DFT results

rev-vdW-DF2 predicts that SnSSe (Se/Sn/S, bottom to top) atop monolayer SnS2, AbC BaC stacking (stacking sequence read from the bottom up, capital letters denote anions, lattice-matched by strain) (remark: not checked against measurements) has an electrostatic potential step (vacuum above minus below) of -246.2 mV, an interlayer shear mode of rigid layers of 18.6 cm-1 and an interlayer breathing mode of rigid layers of 31.5 cm-1. HSE06-D3(BJ) on r2SCAN+rVV10 geometries gives a bilayer of PtSSe (S-Pt-Se from the bottom) on ZrS2 midway between AbC AcB and AbC BaC stacking (sites lettered from the bottom, anions in capitals, strained to a common lattice) (remark: not checked against measurements) an electrostatic potential step (vacuum above minus below) of 713.6 mV.